According to PBEsol, BiSb6As (space group R3m) has a formation energy of 0.02 eV/atom.

According to MS1, La2Ni2Zn (space group #71) (remark: doubtful: it includes the strain energy of another functional's geometry) has a formation energy of -0.32 eV/atom.

At the PET-OMat-S (machine-learned potential) level, a (10-11) slab of Ag3Ga3Mg (space group #148) (d_slab = 12.2 Å) shows a surface energy of 0.64 J/m2.

At the BEEF-vdW level, Ta4TiVO12 (space group Cm) shows a calculated band gap of 0.00 eV.

According to PBEsol+DMFT, neutral antisite Ti on the Mn sublattice in MnTe6Ti2 (space group #164) (36-site supercell) has a largest lasting moment of a d shell in the paramagnet of 3.178 μB and a largest instantaneous moment of a d shell of 3.397 μB.

At the PBEsol level, CaF6GaLi (space group #149) (remark: without LO-TO splitting) shows a highest zone-center phonon frequency of 532 cm-1.

According to vdW-DF2, Hf2Nb2Zn (space group #139) has a density of states within about 0.2 eV of the Fermi level of 1.007 states/eV per atom.

At the r²SCAN level, a (11-20) slab of NiPt (space group #156) (d_slab = 4.0 Å) shows a surface energy of 2.18 J/m2.

According to r²SCAN+rVV10, the (101) surface of Hf4NiAl (space group P4/mcc) (4.1 Å film) has a calculated band gap of 0.00 eV.

At the PBEsol level, Cu3Ni5Ru (space group #44) shows a volume of 11.1 Å³/atom.

According to vdW-DF3-opt1, a Si-for-Al substitution (next to 1 As, 1 Ga and 2 P) in ordered Ga0.625Al0.375P0.625As0.375 (space group #1) (on 1 of 6 sublattice sites) (remark: doubtful: it includes the strain energy of another functional's geometry) has a substitution energy of 1.15 eV.

At the SevenNet-0 (machine-learned potential) level, a neutral Co vacancy (10-fold site) in CaCo6Sb4 (space group P-6m2) (33-atom cell, from the pure elements) shows a formation energy of -0.01 eV.